AlAs (space group F-43m), in shear on (001) along [100], other stresses relaxed by r2SCAN → shear component of the Cauchy stress at an imposed shear strain of 21% 11.7 GPa, shear component of the Cauchy stress at an imposed shear strain of 24.5% 13.0 GPa, shear component of the Cauchy stress at an imposed shear strain of 28% 14.0 GPa, shear component of the Cauchy stress at an imposed shear strain of 31.5% 14.7 GPa, shear component of the Cauchy stress at an imposed shear strain of 35% 14.6 GPa, shear component of the Cauchy stress at an imposed shear strain of 38.5% 2.55 GPa
AlN(101̄0) with one NH₂ adsorbed at each top-layer Al site and one H at each top-layer N site, surface N atom (bonded to 2 H, and to W of the adsorbate; 2.7 Å above the adsorbate-free surface's top heavy atom) beside reacted WF6 (split into F5H2NW (with NH2 from the slab, on N) and F (on Al)), at a coverage of 1.08/nm² by r²SCAN on r²SCAN+rVV10 geometries (remark: other products may be lower; less sure, as electrons probably drifted into a level that the hole pulls down) → QTAIM charge of N in the presence of the core hole, including the hole's charge -1.24 e
a-InGaZnO (In:Ga:Zn = 2:1:2), O atom (bonded to 2 In, 1 Ga and 1 Zn; 2.76 Å from the defect) at an O vacancy holding two H (charge 0; as two H on metals; the missing O was bonded to 2 In and 1 Zn; nearest metals Zn at 2.0 Å, In at 2.1 Å, Zn at 2.9 Å, In at 3.1 Å and Zn at 3.4 Å) by LAK on r²SCAN geometries (remark: such values missed their lab check; a learned potential made the glass; includes a lasting rearrangement of the glass) → NQCC C_Q for ¹⁷O -2.24 MHz
amorphous Ga-Zn oxide (Ga:Zn = 2:1), O atom (bonded to 2 Ga and 1 Zn at 1.83 to 2.02 Å), defect-free, quenched sample 7 by LAK on r²SCAN geometries (remark: such values missed their lab check; a learned potential made the glass) → NQCC C_Q for ¹⁷O 4.69 MHz
Pd1 Si1 (space group #62), MnP prototype, b < a < c setting, [010] tensile loading, other stresses relaxed to zero by r2SCAN (remark: past the first instability in r2SCAN) → E_strain at tensile strain ε = 15% 93.4 meV/atom, E_strain at tensile strain ε = 17.5% 123.3 meV/atom, E_strain at tensile strain ε = 20% 153.5 meV/atom, E_strain at tensile strain ε = 21.2% 168.4 meV/atom, E_strain at tensile strain ε = 22.5% 182.5 meV/atom
m-HfO₂, In-on-Hf substitution neighboring an In-on-Hf substitution, ground-state configuration in each charge state by HSE06 (remark: the pair may not be bound; not checked against measurements) → formation energy change ΔE_form at the VBM for defect charge -2 and a -1.5% hydrostatic change in cell volume 161 meV, formation energy change ΔE_form at the VBM for defect charge -2 and a +1.5% hydrostatic change in cell volume -140 meV, change in defect formation energy at -2% biaxial strain in the (001) plane for charge state -2, with the Fermi level at the VBM 354 meV, change in defect formation energy at +2% biaxial strain in the (001) plane for charge state -2, with the Fermi level at the VBM -298 meV, ΔEf (q = -2, EF = E_VBM) at -1% strain under uniaxial stress along [100] 114 meV, ΔEf (q = -2, EF = E_VBM) at +1% strain under uniaxial stress along [100] -116 meV
bare 4H-SiC(11-20), surface C atom (bonded to 3 Si, and to C of the adsorbate; level with the adsorbate-free surface's top heavy atom) beside intact adsorbed pyridine, coverage 0.93 per nm² by r²SCAN+rVV10 → min. C-Si bond distance 1.84 angstrom, distance from C to its farthest bonded Si neighbor 1.91 angstrom, d(C–C) to the adsorbate 1.61 angstrom
gas-phase ligand exchange MoO2(acac)2 + BCl3 → MoO2(acac)Cl + BCl2OC(CH3)(CHC(CH3)(O)), acac: acetylacetonate by PW6B95-D3(BJ)//ωB97X-D3(BJ) (remark: not checked against measurements) → enthalpy of reaction at 298 K -81.7 kJ/mol
the gas-phase protolysis Rh(CH2CHCHCH2)Cp + HBr → Rh(CH2CHCHCH2)Br + CpH by ωB97X-D3(BJ) → first reactant's reacting Rh–C bond length 2.20 angstrom, Mayer bond order of the first reactant's reacting rhodium–carbon bond 1.89, Hirshfeld stockholder charge of the first reactant's rhodium atom 0.34 e, H–Br interatomic distance for the bond undergoing reaction in the second reactant 1.42 angstrom, BO_Mayer(H–Br) of the reacting bond in reactant 2 0.99
β-Si₃N₄(101̄0) surface with 4.5 NH₂ and 4.5 NH groups per nm², C atom (bonded to 3 H and Ga; C-Ga 2.00 Å; one of 2 alike) of intact adsorbed GaMe3, at a coverage of 0.76/nm² by PBEsol ΔSCF on r²SCAN+rVV10 geometries (remark: its lab check passed, but had no case like this) → C 1s core-level binding energy (CLBE, from the surface's pre-adsorption vacuum level, aligned to one measured peak) 287.71 eV
(112̄0)-oriented α-AlF₃, reaction Al* + 3 F* + 3 C2H6(g) → Al vacancy + Al(C2H5)3(g) + 3 HF(g) at a top Al atom (originally bonded to 5 F), 1.39 nm² supercell by ωB97M-V//r²SCAN+rVV10 (remark: r2SCAN+rVV10 missed its lab check on which materials etch) → energy change of the overall reaction per etched atom 10.13 eV
non-crystalline Ga-Zn oxide of metal composition Ga:Zn = 1:5, Zn atom (with a share of the trapped electrons; neighbours O at 1.94, 2.01 and 2.22 Å; nearest metal Zn at 2.32 Å; 2.02 Å from the defect) at an O vacancy holding one H (charge -1; as H on metal; the missing O was bonded to 5 Zn; nearest metals Zn at 2.0 Å, Zn at 2.0 Å, Zn at 2.2 Å, Zn at 2.4 Å and Zn at 2.5 Å) by r²SCAN ΔSCF (remark: not checked against measurements; a learned potential made the glass; it may ionize in a larger cell; metals trap two of the electrons, and in HSE06 such forms are almost never as stable as charge +1; without the cell's charged background, about 0.2 eV higher per unit of positive charge) → ΔBE(Zn 2p) relative to the Zn mean in the defect-free film -0.53 eV
non-crystalline In-Zn oxide of metal composition In:Zn = 2:1, O atom (bonded to 2 In and 2 Zn; 3.42 Å from the defect) at interstitial H (charge -1; as a hydroxyl; nearest metals Zn at 2.4 Å, In at 2.6 Å, In at 2.7 Å, Zn at 2.8 Å and In at 2.9 Å) by HSE06 on r²SCAN geometries (remark: such values missed their lab check; a learned potential made the glass; it may ionize in a larger cell; metals trap two of the electrons, and in HSE06 such forms are almost never as stable as charge +1; includes a lasting rearrangement of the glass) → NQCC C_Q for ¹⁷O -1.58 MHz
outward hopping of O atoms at the CoAl(110) surface with Al/Co termination, adsorbate density 4.4 O nm⁻² (3/cell), subsurface-to-surface path of the weakest-bound atom between its lowest-energy sites, initial depth up to 2.15 Å, remaining adsorbates on the surface by RPBE on rescaled rev-vdW-DF2 geometries (remark: not checked against measurements; a lower route may have been missed; the saddle leads to a state with another adatom moved) → overall energy barrier without zero-point correction 0.49 eV
a-InGaZnO (In:Ga:Zn = 1:2:1), O atom (bonded to 1 In, 2 Ga and 1 Zn at 1.91 to 2.44 Å), quenched structure 6, no defects by r²SCAN with semicore states (remark: such values missed their lab check; a learned potential made the glass) → NQCC C_Q for ¹⁷O -3.70 MHz
second transition state (TS2) of neutral aqueous hydrolysis of the Si–N bond in the Si3N4 cluster model Si(NHSiH₃)(NH₂)₂–NH₂, 3 further explicit waters, in pure water, associative path; at this point: Si-N breaks by ωB97M-V/SMD//B3LYP-D4 → WBI(Si–N_leaving) 0.13, IAO-derived charge of the silicon center 1.77 e, IAO atomic charge on the departing N atom -0.84 e